Task: estimate the HSE06 result for Sn substituting for Si (site 1 of 2) in Hf2NiSi3 (Fmmm) (1 in 18).
Answer: substitution energy E_sub 2.25 eV

Task: estimate the HSE06 result for the tetragonal BaGaAl(100) surface (P4/nmm) (t_film = 6.7 Å).
Answer: calculated VBM–CBM gap 0.00 eV

Task: estimate the HSE06 result for monoclinic La3Sc3As2S (Cm) (remark: doubtful: the cell and its end members may not have kept one structure).
Answer: E_mix (ref. Sc6As2S and La6As2S, both C2/m) 21.82 meV/atom

Q: What does r2SCAN+SOC give for substitutional Sn on the P site in orthorhombic In4N2PAs (Pmm2) (sublattice concentration 1/4)?
A: The calculated energy separation between the highest filled and lowest empty states is 0.000 eV.

Q: What does r²SCAN give for the (001) surface of TiVGe (P4/nmm) (14.0 Å film)?
A: The calculated VBM–CBM gap is 0.00 eV.

Q: What does GGA-PBEsol give for the tetragonal NbMoN(100) surface (P4/nmm) (t_film = 10.8 Å)?
A: The electron work function is 3.88 eV.

Task: estimate the r²SCAN result for a neutral Al interstitial in NiAg2Al3 (P-6m2) (24-atom cell, from the pure elements).
Answer: defect formation energy 1.48 eV

Task: estimate the PET-MAD-S 1.6 (machine-learned potential) result for substitutional B on the C site (next to 2 Hf and 4 Ta) in tetragonal tetratantalum hafnium pentacarbide (I4/m) (sublattice concentration 1/15).
Answer: substitution energy E_sub 0.26 eV